| crystal | symmetry | method | result |
|---|---|---|---|
| triclinic Sn₂InNaBr₆ | P1 | r2SCAN+rVV10 | electron density of states mass 1.2 m_e; effective density of conduction states at 300 K 3.4e+19 per cm³; distance to the next conduction band 0.33 eV; hole mass 2.5 m_e; hole density of states mass 3.8 m_e; effective density of valence states at 300 K 1.9e+20 per cm³ |
| trigonal NaKCsSb | P3̄m1 | r2SCAN+rVV10 | electron density of states mass 0.19 m_e; effective density of conduction states at 300 K 2e+18 per cm³; distance to the next conduction band 1.69 eV; hole mass 2.6 m_e; hole density of states mass 4.2 m_e; effective density of valence states at 300 K 2.1e+20 per cm³ |
| monoclinic Ag₂BaSiSe₂S₂ | C2 | r2SCAN+rVV10 | electron density of states mass 0.26 m_e; effective density of conduction states at 300 K 3.4e+18 per cm³; distance to the next conduction band 1.45 eV; hole mass 0.42 m_e; hole density of states mass 0.43 m_e; effective density of valence states at 300 K 7.1e+18 per cm³ |
| Yb3AuO6 | P-1 | DFT-r2SCAN | electron density of states mass 27 m_e; effective density of conduction states at 300 K 3.4e+21 per cm³; distance to the next conduction band of its spin 0.00 eV; hole mass 6.1 m_e; hole density of states mass 7.7 m_e; effective density of valence states at 300 K 5.3e+20 per cm³ |
| CsSbO3 | R-3 | r2SCAN+rVV10 | electron density of states mass 0.45 m_e; effective density of conduction states at 300 K 7.7e+18 per cm³; distance to the next conduction band 2.69 eV; hole mass 7.1 m_e; hole density of states mass 18 m_e; effective density of valence states at 300 K 2e+21 per cm³ |
| Ag2SeCl | P21/c | DFT-r2SCAN | electron density of states mass 2.1 m_e; effective density of conduction states at 300 K 7.9e+19 per cm³; distance to the next conduction band 0.21 eV; hole mass 1.0 m_e; hole density of states mass 2.0 m_e; effective density of valence states at 300 K 7.3e+19 per cm³ |
| CsCo2PuBr8 | R-3 | r2SCAN+U+rVV10 | electron density of states mass 20 m_e; effective density of conduction states at 300 K 2.3e+21 per cm³; distance to the next conduction band of its spin 0.00 eV; hole density of states mass 19 m_e; effective density of valence states at 300 K 2.1e+21 per cm³; distance to the next valence band of its spin 0.20 eV |
| C26H16N8O2 | P-1 | r2SCAN+rVV10 | electron density of states mass 3.1 m_e; effective density of conduction states at 300 K 1.4e+20 per cm³; distance to the next conduction band 2.72 eV; hole mass 39 m_e; hole density of states mass 14 m_e; effective density of valence states at 300 K 1.3e+21 per cm³ |
| ScOF | P41212 | DFT-r2SCAN | electron density of states mass 4.6 m_e; effective density of conduction states at 300 K 2.5e+20 per cm³; distance to the next conduction band 0.00 eV; hole mass 4.0 m_e; hole density of states mass 3.9 m_e; effective density of valence states at 300 K 1.9e+20 per cm³ |
| orthorhombic Pa₂BiPmO₈ | Pmmm | DFT-r2SCAN | electron density of states mass 1.5 m_e; effective density of conduction states at 300 K 4.5e+19 per cm³; distance to the next conduction band 0.27 eV; hole mass 0.93 m_e; hole density of states mass 1.1 m_e; effective density of valence states at 300 K 2.8e+19 per cm³ |
| Sc3MoO7 | C2221 | r2SCAN+U | electron density of states mass 0.77 m_e; effective density of conduction states at 300 K 1.7e+19 per cm³; distance to the next conduction band of its spin 0.45 eV; distance to the conduction bottom of the other spin 0.50 eV; hole mass 2.0 m_e; hole density of states mass 1.2 m_e |
| monoclinic Tl₂RbSbO₄ | Cm | DFT-r2SCAN | electron density of states mass 0.85 m_e; effective density of conduction states at 300 K 2e+19 per cm³; distance to the next conduction band 1.36 eV; hole mass 2.2 m_e; hole density of states mass 2.8 m_e; effective density of valence states at 300 K 1.2e+20 per cm³ |
| monoclinic MnCdNaCl₅ | C2/c | r2SCAN+U+rVV10 | electron density of states mass 0.50 m_e; effective density of conduction states at 300 K 9e+18 per cm³; distance to the next conduction band of its spin 0.57 eV; hole mass 6.3 m_e; hole density of states mass 8.1 m_e; effective density of valence states at 300 K 5.8e+20 per cm³ |
| BaCoTeO5 | C2/c | r2SCAN+U | electron density of states mass 0.49 m_e; effective density of conduction states at 300 K 8.6e+18 per cm³; distance to the next conduction band of its spin 1.09 eV; hole mass 13 m_e; hole density of states mass 11 m_e; effective density of valence states at 300 K 8.8e+20 per cm³ |
| TbBS3 | Pna21 | DFT-r2SCAN | electron density of states mass 7.6 m_e; effective density of conduction states at 300 K 5.2e+20 per cm³; distance to the next conduction band 0.00 eV; hole mass 2.3 m_e; hole density of states mass 6.9 m_e; effective density of valence states at 300 K 4.5e+20 per cm³ |
| RbAgAuBr6 | P1 | r2SCAN+rVV10 | electron density of states mass 3.3 m_e; effective density of conduction states at 300 K 1.5e+20 per cm³; distance to the next conduction band of its spin 0.61 eV; distance to the conduction bottom of the other spin 0.65 eV; hole mass 4.1 m_e; hole density of states mass 4.0 m_e |